Computed values

Sr3V2O8 in R-3 | r2SCAN | energy of formation -3.1 eV/atom
Ag2HgSI2 in Cmc21, orthorhombic | HSE06+D3 | energy of formation -0.3 eV/atom
α-PbAlO(BO3) | HSE06 | energy of formation -2.4 eV/atom
CaAl(HPO4)(PO4)·2H2O in P21 | r2SCAN+rVV10 | energy of formation -2.2 eV/atom